Computed values

Crystal & Space group & Case & Functional & Result \\
\hline
RhSrGe3 & I4mm, No. 107 & - & HSE06 & electronic density of states near the Fermi level (within about 0.4 eV) 0.318 states/eV per atom \\
rock-salt NbC & Fm-3m & - & PBEsol & electronic density of states near the Fermi level (within about 0.4 eV) 0.363 states/eV per atom \\
Ti2C & I41/amd, No. 141 & Cu_Ti defect, 1/16 substitution & MVS & electronic density of states near the Fermi level (within about 0.4 eV) 0.576 states/eV per atom \\
PtRh2YB & P2/m, No. 10 & - & optB88-vdW & electronic density of states near the Fermi level (within about 0.4 eV) 0.152 states/eV per atom \\
CdHf11Si8 & I4/m, No. 87 & - & LAK & electronic density of states near the Fermi level (within about 0.4 eV) 0.458 states/eV per atom \\
CrWB & Pnma, No. 62 & - & LDA & electronic density of states near the Fermi level (within about 0.4 eV) 0.686 states/eV per atom \\
GeSi9C2 & Pmm2, No. 25 & neutral V_Si defect (site 6 of 9), simulation box of 48 atoms & r2SCAN & electronic density of states near the Fermi level (within about 0.4 eV) 0.093 states/eV per atom \\
Al6Fe & Cmcm, No. 63 & Sn_Al defect (site 1 of 3), 1/24 substitution & HISS & electronic density of states near the Fermi level (within about 0.4 eV) 0.230 states/eV per atom \\
MnRh6Cd4In & Amm2 & - & PBEsol & electronic density of states near the Fermi level (within about 0.4 eV) 0.740 states/eV per atom; spin polarization near the Fermi level 22.86 %; largest on-site spin moment 3.462 μ_B; excess enthalpy over a mechanical mixture of Cmmm MnRh6In5 and Cmmm MnRh6Cd5 -9.021 meV per atom \\
AuNi4Ho & F-43m, No. 216 & Fe_Ni defect, Fe doping level: 25% & r2SCAN & electronic density of states near the Fermi level (within about 0.4 eV) 0.559 states/eV per atom; spin polarization near the Fermi level -49.89 %; net spin magnetisation per cell 7.777 μ_B; largest on-site spin moment 3.774 μ_B \\
GaTi8C4 & C2/m, No. 12 & Sc_Ti defect (site 2 of 2), 1/16 substitution & r2SCAN & electronic density of states near the Fermi level (within about 0.4 eV) 0.560 states/eV per atom \\
Ir2Rh & Immm & Co substituting for Rh, 1 in 9 & r²SCAN+rVV10 & electronic density of states near the Fermi level (within about 0.4 eV) 0.992 states/eV per atom; spin polarization near the Fermi level 4.31 %; largest on-site spin moment 1.939 μ_B \\
spinel VMg2O4 & - & Nb_V defect, 1/4 substitution & AM05+U & electronic density of states near the Fermi level (within about 0.4 eV) 0.269 states/eV per atom; spin polarization near the Fermi level 100 %; net spin magnetisation per cell 4 μ_B; largest on-site spin moment 1.404 μ_B \\
Ga3PSb2 & P3m1, No. 156 & - & LDA & electronic density of states near the Fermi level (within about 0.4 eV) 0.061 states/eV per atom \\
PdSr2 & I4/mmm, No. 139 & Au_Pd defect, 1/9 substitution & PBEsol & electronic density of states near the Fermi level (within about 0.4 eV) 0.662 states/eV per atom \\
CuGe3As4 & Pmn21 & - & HISS & electronic density of states near the Fermi level (within about 0.4 eV) 0.133 states/eV per atom \\